Calculated properties

crystal & system & theory & remark & length of the shortest oxygen–oxygen bond [Å] & longest O–O bond length [Å] & perpendicular height above the outermost heavy atom of the adsorbate-free substrate [Å] \\
\hline
hydroxylated m-HfO$_{2}$($\bar{1}$11) with terminal and bridging OH coverages of 2.3 and 2.3 nm⁻² & O atom (in C9H17HfN2O3; bonded to 2 O) of the adsorbed product of the step O-Hf(C5H5)(NMe2)2* + O3 → O-Hf(C5H5)(NMe2)(NMeCH2-OOOH)* (earlier: HfCp(NMe2)3 binds at O-H and loses NMe2 as HNMe2), coverage 0.76 × 10¹⁴ cm⁻² & r²SCAN+rVV10 & the product may have lower forms & 1.40 & 1.45 & 1.7 \\